Relaxed structures from a DFT study of a neutral Te atom on Si's site in clean Si(001)-2×1, strained by −1.5% in its plane

They can include metastable forms and reference structures, such as a clean host or a free molecule. Learned potentials proposed many of the starting structures, and made any amorphous part.

A slab (H32Si223Te), relaxed in r2SCAN+rVV10 with the first 64 atoms held:
256
Lattice="15.1441 0 0 0 15.1441 0 0 0 32.5" pbc="T T F"
H 1.122 1.893 6
H 2.664 1.893 6
H 4.908 1.893 6
H 6.45 1.893 6
H 8.694 1.893 6
H 10.236 1.893 6
H 12.48 1.893 6
H 14.022 1.893 6
H 1.122 5.679 6
H 2.664 5.679 6
H 4.908 5.679 6
H 6.45 5.679 6
H 8.694 5.679 6
H 10.236 5.679 6
H 12.48 5.679 6
H 14.022 5.679 6
H 1.122 9.465 6
H 2.664 9.465 6
H 4.908 9.465 6
H 6.45 9.465 6
H 8.694 9.465 6
H 10.236 9.465 6
H 12.48 9.465 6
H 14.022 9.465 6
H 1.122 13.251 6
H 2.664 13.251 6
H 4.908 13.251 6
H 6.45 13.251 6
H 8.694 13.251 6
H 10.236 13.251 6
H 12.48 13.251 6
H 14.022 13.251 6
Si 0 1.893 6.98
Si 3.786 1.893 6.98
Si 7.572 1.893 6.98
Si 11.358 1.893 6.98
Si 0 5.679 6.98
Si 3.786 5.679 6.98
Si 7.572 5.679 6.98
Si 11.358 5.679 6.98
Si 0 9.465 6.98
Si 3.786 9.465 6.98
Si 7.572 9.465 6.98
Si 11.358 9.465 6.98
Si 0 13.251 6.98
Si 3.786 13.251 6.98
Si 7.572 13.251 6.98
Si 11.358 13.251 6.98
Si 0 0 8.354
Si 3.786 0 8.354
Si 7.572 0 8.354
Si 11.358 0 8.354
Si 0 3.786 8.354
Si 3.786 3.786 8.354
Si 7.572 3.786 8.354
Si 11.358 3.786 8.354
Si 0 7.572 8.354
Si 3.786 7.572 8.354
Si 7.572 7.572 8.354
Si 11.358 7.572 8.354
Si 0 11.358 8.354
Si 3.786 11.358 8.354
Si 7.572 11.358 8.354
Si 11.358 11.358 8.354
Si 1.893 0.001 9.722
Si 5.679 0 9.73
Si 9.465 0 9.722
Si 13.251 0 9.73
Si 1.893 3.786 9.722
Si 5.679 3.786 9.73
Si 9.465 3.786 9.722
Si 13.251 3.786 9.73
Si 1.893 7.572 9.722
Si 5.679 7.572 9.73
Si 9.465 7.572 9.722
Si 13.251 7.572 9.73
Si 1.893 11.357 9.722
Si 5.679 11.358 9.73
Si 9.465 11.358 9.722
Si 13.251 11.358 9.73
Si 1.893 1.893 11.094
Si 5.678 1.893 11.107
Si 9.465 1.893 11.093
Si 13.252 1.893 11.107
Si 1.893 5.679 11.091
Si 5.678 5.679 11.106
Si 9.465 5.679 11.092
Si 13.252 5.679 11.106
Si 1.893 9.465 11.094
Si 5.678 9.465 11.107
Si 9.465 9.465 11.093
Si 13.252 9.465 11.107
Si 1.893 13.251 11.088
Si 5.678 13.251 11.107
Si 9.465 13.251 11.092
Si 13.252 13.251 11.107
Si 0.008 1.893 12.475
Si 3.778 1.893 12.475
Si 7.579 1.891 12.473
Si 11.35 1.892 12.473
Si 0.009 5.679 12.473
Si 3.777 5.679 12.473
Si 7.58 5.679 12.473
Si 11.35 5.679 12.473
Si 0.008 9.465 12.475
Si 3.778 9.465 12.475
Si 7.58 9.466 12.473
Si 11.351 9.467 12.473
Si 0.011 13.252 12.471
Si 3.775 13.25 12.471
Si 7.58 13.251 12.472
Si 11.35 13.251 12.472
Si 11.348 -0.001 13.848
Si 0.013 3.787 13.847
Si 3.768 3.787 13.849
Si 7.58 3.785 13.847
Si 11.343 3.786 13.846
Si 0.018 7.571 13.849
Si 3.773 7.571 13.847
Si 7.587 7.572 13.846
Si 11.35 7.573 13.847
Si 0.016 11.361 13.846
Si 3.768 11.36 13.847
Si 7.582 11.359 13.848
Si 11.343 11.36 13.848
Si 0.018 15.142 13.847
Si 3.77 15.142 13.846
Si 7.587 15.143 13.848
Si 5.675 3.785 15.197
Si 9.46 3.782 15.245
Si 13.249 3.786 15.193
Si 5.681 7.572 15.193
Si 9.47 7.576 15.245
Si 13.255 7.573 15.197
Si 5.674 11.365 15.194
Si 9.462 11.362 15.248
Si 13.253 11.367 15.189
Si 5.677 15.135 15.19
Si 9.468 15.14 15.248
Si 13.257 15.137 15.194
Si 1.895 0 15.253
Si 1.89 3.786 15.253
Si 1.897 7.572 15.253
Si 1.891 11.358 15.253
Si 5.663 1.883 16.548
Si 13.261 1.889 16.55
Si 5.669 9.469 16.549
Si 13.267 9.475 16.548
Si 1.891 1.894 16.64
Si 9.462 1.891 16.632
Si 1.893 5.679 16.639
Si 5.673 5.681 16.559
Si 9.465 5.679 16.623
Si 13.257 5.677 16.559
Si 1.896 9.463 16.64
Si 9.468 9.467 16.632
Si 1.893 13.251 16.637
Si 5.679 13.252 16.567
Si 9.465 13.251 16.64
Si 13.251 13.25 16.567
Si 3.821 1.891 17.977
Si 7.518 1.864 17.952
Si 11.405 1.875 17.955
Si 15.103 1.892 17.977
Si 3.824 5.678 17.978
Si 7.538 5.683 17.962
Si 11.392 5.675 17.961
Si 15.106 5.68 17.978
Si 3.828 9.467 17.977
Si 7.525 9.483 17.955
Si 11.412 9.494 17.952
Si 15.109 9.467 17.977
Si 11.394 13.249 17.979
Si 15.108 13.249 17.975
Si 3.822 13.253 17.975
Si 7.536 13.253 17.979
Si 7.477 3.769 19.303
Si 11.469 3.771 19.326
Si 7.461 7.587 19.326
Si 11.453 7.589 19.303
Si 3.821 0 19.353
Si 11.395 0 19.352
Si 3.86 3.786 19.353
Si 15.1 3.788 19.352
Si 3.831 7.571 19.352
Si 15.07 7.572 19.353
Si 3.865 11.36 19.351
Si 7.535 11.358 19.352
Si 11.431 11.361 19.365
Si 15.109 11.358 19.352
Si 7.499 15.141 19.366
Si 15.066 15.142 19.35
Si 9.463 3.562 20.468
Si 9.467 7.797 20.467
Si 1.867 0 20.613
Si 1.91 3.783 20.611
Si 1.877 7.577 20.611
Si 1.919 11.359 20.613
Si 9.479 11.367 20.628
Si 9.451 15.134 20.628
Si 5.649 -0.001 20.842
Si 5.706 11.362 20.835
Si 13.281 11.359 20.841
Si 13.225 15.14 20.834
Si 5.699 3.78 20.851
Si 13.277 3.777 20.858
Si 5.654 7.581 20.859
Si 13.231 7.578 20.85
Te 9.464 5.679 21.897
Si 9.455 1.844 22.026
Si 1.887 1.893 21.964
Si 1.893 5.68 21.95
Si 1.898 9.467 21.963
Si 9.475 9.513 22.026
Si 1.893 13.252 21.963
Si 9.465 13.251 21.979
Si 5.674 1.889 22.261
Si 13.253 1.878 22.258
Si 5.67 5.675 22.263
Si 13.261 5.683 22.263
Si 5.677 9.48 22.259
Si 13.257 9.469 22.26
Si 5.678 13.249 22.253
Si 13.252 13.253 22.251
Si 0.102 1.772 23.518
Si 7.657 1.801 23.532
Si 3.675 2.007 23.512
Si 11.269 1.986 23.526
Si 3.667 5.566 23.513
Si 0.119 5.791 23.513
Si 0.111 9.35 23.512
Si 7.662 9.372 23.527
Si 3.683 9.586 23.518
Si 11.273 9.557 23.532
Si 3.684 13.139 23.512
Si 11.26 13.141 23.508
Si 0.102 13.362 23.511
Si 7.671 13.361 23.508
Si 11.367 5.596 23.706
Si 7.563 5.763 23.707
Si 0.978 3.777 24.263
Si 2.808 7.58 24.263
Si 0.985 11.359 24.256
Si 8.55 11.37 24.256
Si 2.798 15.142 24.254
Si 10.383 15.132 24.258
Si 8.505 3.761 24.394
Si 10.425 7.598 24.395
Si 3.192 3.785 25.011
Si 10.756 3.75 25.036
Si 0.594 7.572 25.012
Si 8.174 7.608 25.037
Si 3.196 11.365 25.011
Si 10.756 11.362 24.981
Si 0.588 15.136 25.012
Si 8.176 15.141 24.982

A slab (H32Si223Te), relaxed in r2SCAN+rVV10 with the first 64 atoms held:
256
Lattice="15.1441 0 0 0 15.1441 0 0 0 32.5" pbc="T T F"
H 1.122 1.893 6
H 2.664 1.893 6
H 4.908 1.893 6
H 6.45 1.893 6
H 8.694 1.893 6
H 10.236 1.893 6
H 12.48 1.893 6
H 14.022 1.893 6
H 1.122 5.679 6
H 2.664 5.679 6
H 4.908 5.679 6
H 6.45 5.679 6
H 8.694 5.679 6
H 10.236 5.679 6
H 12.48 5.679 6
H 14.022 5.679 6
H 1.122 9.465 6
H 2.664 9.465 6
H 4.908 9.465 6
H 6.45 9.465 6
H 8.694 9.465 6
H 10.236 9.465 6
H 12.48 9.465 6
H 14.022 9.465 6
H 1.122 13.251 6
H 2.664 13.251 6
H 4.908 13.251 6
H 6.45 13.251 6
H 8.694 13.251 6
H 10.236 13.251 6
H 12.48 13.251 6
H 14.022 13.251 6
Si 0 1.893 6.98
Si 3.786 1.893 6.98
Si 7.572 1.893 6.98
Si 11.358 1.893 6.98
Si 0 5.679 6.98
Si 3.786 5.679 6.98
Si 7.572 5.679 6.98
Si 11.358 5.679 6.98
Si 0 9.465 6.98
Si 3.786 9.465 6.98
Si 7.572 9.465 6.98
Si 11.358 9.465 6.98
Si 0 13.251 6.98
Si 3.786 13.251 6.98
Si 7.572 13.251 6.98
Si 11.358 13.251 6.98
Si 0 0 8.354
Si 3.786 0 8.354
Si 7.572 0 8.354
Si 11.358 0 8.354
Si 0 3.786 8.354
Si 3.786 3.786 8.354
Si 7.572 3.786 8.354
Si 11.358 3.786 8.354
Si 0 7.572 8.354
Si 3.786 7.572 8.354
Si 7.572 7.572 8.354
Si 11.358 7.572 8.354
Si 0 11.358 8.354
Si 3.786 11.358 8.354
Si 7.572 11.358 8.354
Si 11.358 11.358 8.354
Si 1.893 0.001 9.721
Si 5.679 0 9.73
Si 9.465 0 9.722
Si 13.251 0 9.73
Si 1.893 3.786 9.722
Si 5.679 3.786 9.73
Si 9.465 3.786 9.722
Si 13.251 3.786 9.73
Si 1.893 7.572 9.722
Si 5.679 7.572 9.73
Si 9.465 7.572 9.722
Si 13.251 7.572 9.73
Si 1.893 11.357 9.721
Si 5.679 11.358 9.73
Si 9.465 11.358 9.722
Si 13.252 11.358 9.73
Si 1.893 1.893 11.092
Si 5.678 1.893 11.107
Si 9.465 1.893 11.093
Si 13.252 1.893 11.107
Si 1.893 5.679 11.091
Si 5.678 5.679 11.107
Si 9.465 5.679 11.092
Si 13.252 5.679 11.107
Si 1.893 9.465 11.092
Si 5.678 9.465 11.107
Si 9.465 9.465 11.093
Si 13.252 9.466 11.107
Si 1.893 13.251 11.087
Si 5.678 13.251 11.107
Si 9.465 13.251 11.092
Si 13.252 13.251 11.107
Si 0.009 1.892 12.475
Si 3.776 1.893 12.475
Si 7.58 1.891 12.474
Si 11.35 1.892 12.474
Si 0.01 5.679 12.473
Si 3.776 5.679 12.473
Si 7.58 5.679 12.473
Si 11.35 5.679 12.473
Si 0.01 9.465 12.475
Si 3.777 9.466 12.475
Si 7.58 9.467 12.474
Si 11.35 9.467 12.474
Si 0.013 13.252 12.471
Si 3.774 13.251 12.471
Si 7.58 13.251 12.473
Si 11.35 13.251 12.473
Si 11.349 -0.001 13.849
Si 0.014 3.786 13.848
Si 3.766 3.787 13.848
Si 7.579 3.785 13.847
Si 11.342 3.786 13.846
Si 0.02 7.571 13.848
Si 3.772 7.572 13.848
Si 7.588 7.572 13.846
Si 11.351 7.573 13.847
Si 0.017 11.361 13.846
Si 3.765 11.36 13.848
Si 7.581 11.359 13.849
Si 11.342 11.36 13.848
Si 0.021 15.142 13.848
Si 3.769 15.142 13.847
Si 7.588 15.143 13.848
Si 5.672 3.785 15.194
Si 9.46 3.782 15.245
Si 13.249 3.785 15.191
Si 5.681 7.573 15.191
Si 9.47 7.576 15.245
Si 13.258 7.573 15.194
Si 5.671 11.366 15.193
Si 9.461 11.361 15.25
Si 13.253 11.366 15.189
Si 5.677 15.137 15.189
Si 9.469 15.141 15.25
Si 13.259 15.137 15.193
Si 1.896 0.001 15.257
Si 1.889 3.786 15.255
Si 1.897 7.572 15.255
Si 1.89 11.357 15.257
Si 5.663 1.885 16.547
Si 13.262 1.888 16.549
Si 5.668 9.47 16.548
Si 13.267 9.473 16.547
Si 1.892 1.896 16.645
Si 9.463 1.892 16.633
Si 1.893 5.679 16.643
Si 5.671 5.681 16.556
Si 9.465 5.679 16.624
Si 13.259 5.677 16.556
Si 1.894 9.463 16.645
Si 9.467 9.466 16.633
Si 13.253 13.249 16.565
Si 1.893 13.251 16.642
Si 5.677 13.253 16.565
Si 9.465 13.251 16.641
Si 3.825 1.894 17.981
Si 7.516 1.87 17.951
Si 11.408 1.875 17.954
Si 15.102 1.893 17.981
Si 3.826 5.68 17.981
Si 7.533 5.682 17.957
Si 11.397 5.676 17.957
Si 15.104 5.679 17.981
Si 3.828 9.465 17.98
Si 7.522 9.483 17.954
Si 11.414 9.489 17.951
Si 15.105 9.464 17.981
Si 11.398 13.247 17.977
Si 15.106 13.247 17.98
Si 3.824 13.255 17.98
Si 7.533 13.255 17.977
Si 7.481 3.772 19.306
Si 11.481 3.774 19.319
Si 7.449 7.583 19.319
Si 11.45 7.586 19.306
Si 7.533 11.361 19.349
Si 11.398 15.141 19.349
Si 3.827 0.003 19.358
Si 7.494 0.001 19.36
Si 3.871 3.789 19.359
Si 15.1 3.788 19.359
Si 3.83 7.571 19.359
Si 15.059 7.569 19.358
Si 3.868 11.36 19.352
Si 11.436 11.357 19.36
Si 15.103 11.355 19.359
Si 15.062 15.142 19.352
Si 9.478 3.586 20.455
Si 9.453 7.771 20.454
Si 1.866 0.002 20.608
Si 9.448 -0.001 20.613
Si 1.917 3.784 20.609
Si 1.868 7.575 20.609
Si 1.92 11.357 20.608
Si 9.482 11.359 20.614
Si 5.655 0.008 20.85
Si 5.707 11.362 20.837
Si 13.223 15.14 20.837
Si 5.707 3.786 20.862
Si 13.276 3.781 20.865
Si 5.654 7.576 20.865
Si 13.224 7.572 20.862
Si 13.275 11.35 20.85
Te 9.464 5.679 21.909
Si 1.892 1.893 21.965
Si 9.45 1.858 22.005
Si 1.893 5.68 21.955
Si 1.895 9.466 21.965
Si 9.48 9.499 22.004
Si 1.894 13.252 21.957
Si 9.465 13.251 21.962
Si 5.696 1.895 22.277
Si 13.239 1.879 22.263
Si 5.697 5.68 22.285
Si 13.232 5.678 22.285
Si 5.691 9.479 22.263
Si 13.234 9.463 22.278
Si 13.244 13.249 22.255
Si 5.686 13.253 22.253
Si 0.097 1.773 23.516
Si 7.693 1.86 23.542
Si 3.686 2.012 23.516
Si 11.252 2.016 23.532
Si 3.678 5.569 23.512
Si 0.107 5.789 23.512
Si 0.101 9.345 23.516
Si 7.678 9.341 23.532
Si 11.237 9.499 23.542
Si 3.689 9.584 23.516
Si 3.686 13.144 23.508
Si 11.25 13.14 23.515
Si 0.101 13.358 23.508
Si 7.68 13.362 23.514
Si 11.347 5.584 23.751
Si 7.582 5.774 23.752
Si 2.798 0.004 24.254
Si 10.361 0.002 24.253
Si 0.986 3.778 24.257
Si 2.8 7.58 24.258
Si 0.992 11.353 24.252
Si 8.566 11.356 24.255
Si 8.407 3.789 24.656
Si 10.522 7.569 24.656
Si 8.156 0.019 24.97
Si 3.197 3.79 25.012
Si 0.589 7.567 25.012
Si 10.771 11.34 24.97
Si 3.203 11.365 25.009
Si 0.585 15.136 25.008
Si 10.767 3.75 25.077
Si 8.161 7.608 25.078

A slab (H32Si223Te), relaxed in r2SCAN+rVV10 with the first 64 atoms held:
256
Lattice="15.1441 0 0 0 15.1441 0 0 0 32.5" pbc="T T F"
H 1.122 1.893 6
H 2.664 1.893 6
H 4.908 1.893 6
H 6.45 1.893 6
H 8.694 1.893 6
H 10.236 1.893 6
H 12.48 1.893 6
H 14.022 1.893 6
H 1.122 5.679 6
H 2.664 5.679 6
H 4.908 5.679 6
H 6.45 5.679 6
H 8.694 5.679 6
H 10.236 5.679 6
H 12.48 5.679 6
H 14.022 5.679 6
H 1.122 9.465 6
H 2.664 9.465 6
H 4.908 9.465 6
H 6.45 9.465 6
H 8.694 9.465 6
H 10.236 9.465 6
H 12.48 9.465 6
H 14.022 9.465 6
H 1.122 13.251 6
H 2.664 13.251 6
H 4.908 13.251 6
H 6.45 13.251 6
H 8.694 13.251 6
H 10.236 13.251 6
H 12.48 13.251 6
H 14.022 13.251 6
Si 0 1.893 6.98
Si 3.786 1.893 6.98
Si 7.572 1.893 6.98
Si 11.358 1.893 6.98
Si 0 5.679 6.98
Si 3.786 5.679 6.98
Si 7.572 5.679 6.98
Si 11.358 5.679 6.98
Si 0 9.465 6.98
Si 3.786 9.465 6.98
Si 7.572 9.465 6.98
Si 11.358 9.465 6.98
Si 0 13.251 6.98
Si 3.786 13.251 6.98
Si 7.572 13.251 6.98
Si 11.358 13.251 6.98
Si 0 0 8.354
Si 3.786 0 8.354
Si 7.572 0 8.354
Si 11.358 0 8.354
Si 0 3.786 8.354
Si 3.786 3.786 8.354
Si 7.572 3.786 8.354
Si 11.358 3.786 8.354
Si 0 7.572 8.354
Si 3.786 7.572 8.354
Si 7.572 7.572 8.354
Si 11.358 7.572 8.354
Si 0 11.358 8.354
Si 3.786 11.358 8.354
Si 7.572 11.358 8.354
Si 11.358 11.358 8.354
Si 1.893 0.001 9.721
Si 5.679 0 9.73
Si 9.465 0 9.722
Si 13.251 0 9.73
Si 1.893 3.786 9.722
Si 5.679 3.786 9.73
Si 9.465 3.786 9.722
Si 13.251 3.786 9.73
Si 1.893 7.572 9.722
Si 5.679 7.572 9.73
Si 9.465 7.572 9.722
Si 13.251 7.572 9.73
Si 1.893 11.357 9.722
Si 5.679 11.358 9.73
Si 9.465 11.358 9.722
Si 13.251 11.358 9.73
Si 1.893 1.893 11.094
Si 5.678 1.893 11.107
Si 9.465 1.893 11.093
Si 13.252 1.893 11.107
Si 1.893 5.679 11.092
Si 5.678 5.679 11.106
Si 9.465 5.679 11.092
Si 13.252 5.679 11.106
Si 1.893 9.465 11.094
Si 5.678 9.465 11.107
Si 9.465 9.465 11.093
Si 13.252 9.465 11.107
Si 1.893 13.251 11.088
Si 5.678 13.251 11.107
Si 9.465 13.251 11.092
Si 13.252 13.251 11.107
Si 0.008 1.893 12.476
Si 3.778 1.893 12.475
Si 7.58 1.891 12.474
Si 11.351 1.892 12.474
Si 0.009 5.678 12.473
Si 3.777 5.68 12.473
Si 7.58 5.679 12.473
Si 11.35 5.679 12.473
Si 0.008 9.465 12.475
Si 3.777 9.465 12.475
Si 7.58 9.466 12.473
Si 11.35 9.467 12.473
Si 0.011 13.251 12.47
Si 3.774 13.252 12.47
Si 7.58 13.251 12.472
Si 11.35 13.251 12.472
Si 7.582 -0.001 13.848
Si 11.343 -0.001 13.848
Si 0.017 3.787 13.85
Si 3.773 3.787 13.848
Si 7.587 3.786 13.846
Si 11.351 3.786 13.847
Si 0.013 7.571 13.848
Si 3.768 7.571 13.849
Si 7.58 7.572 13.846
Si 11.343 7.572 13.846
Si 0.018 11.36 13.847
Si 3.77 11.361 13.845
Si 7.587 11.359 13.848
Si 11.348 11.36 13.848
Si 0.016 15.141 13.846
Si 3.768 15.142 13.848
Si 5.681 3.786 15.193
Si 9.47 3.782 15.245
Si 13.255 3.784 15.198
Si 5.675 7.574 15.197
Si 9.461 7.576 15.245
Si 13.249 7.572 15.193
Si 5.677 11.367 15.189
Si 9.469 11.362 15.248
Si 13.257 11.365 15.194
Si 5.674 15.138 15.194
Si 9.462 15.14 15.249
Si 13.253 15.135 15.191
Si 1.891 0 15.253
Si 1.897 3.786 15.253
Si 1.89 7.572 15.253
Si 1.895 11.358 15.253
Si 5.664 9.476 16.548
Si 1.895 1.894 16.64
Si 5.67 1.889 16.551
Si 9.467 1.891 16.632
Si 13.266 1.883 16.55
Si 1.893 5.679 16.639
Si 5.674 5.677 16.559
Si 9.466 5.679 16.624
Si 13.257 5.681 16.56
Si 1.89 9.464 16.64
Si 9.464 9.467 16.631
Si 13.261 9.469 16.551
Si 1.893 13.251 16.638
Si 5.679 13.25 16.566
Si 9.465 13.251 16.64
Si 13.251 13.252 16.567
Si 3.827 1.892 17.978
Si 7.526 1.874 17.956
Si 11.411 1.864 17.954
Si 15.109 1.89 17.978
Si 3.825 5.68 17.978
Si 7.537 5.674 17.961
Si 11.393 5.684 17.963
Si 15.106 5.678 17.979
Si 3.822 9.469 17.976
Si 7.52 9.494 17.951
Si 11.405 9.484 17.956
Si 15.104 9.465 17.979
Si 7.535 13.249 17.978
Si 3.823 13.251 17.976
Si 11.395 13.253 17.98
Si 15.108 13.252 17.976
Si 7.461 3.771 19.327
Si 11.453 3.77 19.305
Si 7.477 7.588 19.302
Si 11.47 7.588 19.328
Si 3.864 -0.001 19.352
Si 15.108 -0.001 19.353
Si 3.83 3.788 19.353
Si 15.07 3.786 19.354
Si 3.86 7.573 19.351
Si 15.101 7.569 19.354
Si 3.822 11.359 19.352
Si 7.5 11.361 19.365
Si 11.397 11.358 19.354
Si 15.068 11.359 19.351
Si 7.533 15.142 19.353
Si 11.43 15.14 19.368
Si 9.467 3.56 20.468
Si 9.462 7.796 20.466
Si 1.917 -0.001 20.614
Si 1.876 3.782 20.612
Si 1.912 7.575 20.612
Si 1.87 11.359 20.613
Si 9.451 11.368 20.627
Si 9.477 15.131 20.629
Si 5.699 7.577 20.848
Si 5.65 11.361 20.841
Si 13.227 11.362 20.835
Si 5.705 15.14 20.835
Si 13.281 15.142 20.843
Si 5.653 3.776 20.859
Si 13.232 3.78 20.852
Si 13.278 7.58 20.861
Te 9.483 5.677 21.899
Si 9.476 1.841 22.023
Si 1.898 1.891 21.963
Si 1.898 5.678 21.954
Si 1.891 9.466 21.961
Si 9.457 9.513 22.021
Si 9.464 13.249 21.983
Si 1.894 13.251 21.965
Si 5.68 1.877 22.26
Si 13.257 1.889 22.261
Si 5.673 5.683 22.261
Si 13.266 5.675 22.266
Si 5.675 9.468 22.257
Si 13.257 9.48 22.259
Si 13.254 13.248 22.254
Si 5.678 13.253 22.253
Si 3.684 1.775 23.516
Si 11.272 1.805 23.528
Si 0.112 2.005 23.511
Si 7.667 1.983 23.525
Si 0.123 5.563 23.517
Si 3.673 5.793 23.516
Si 3.677 9.353 23.51
Si 11.269 9.38 23.521
Si 0.107 9.582 23.518
Si 7.656 9.563 23.532
Si 0.104 13.136 23.513
Si 7.669 13.14 23.513
Si 3.685 13.366 23.512
Si 11.262 13.362 23.511
Si 7.573 5.585 23.697
Si 11.377 5.757 23.717
Si 2.807 3.78 24.262
Si 0.985 7.577 24.264
Si 2.803 11.363 24.256
Si 10.375 11.375 24.257
Si 0.988 15.14 24.255
Si 8.554 15.129 24.258
Si 10.441 3.762 24.421
Si 8.521 7.598 24.364
Si 10.76 0.001 24.98
Si 8.183 3.745 25.037
Si 0.595 3.781 25.013
Si 3.198 7.577 25.01
Si 10.758 7.616 25.026
Si 0.593 11.361 25.012
Si 8.169 11.36 24.99
Si 3.198 15.142 25.012
